Calculated properties

The (102) surface of Al2SnTe (I-42d) was studied in r2SCAN meta-GGA, where its E_surf equals 0.60 J m-2.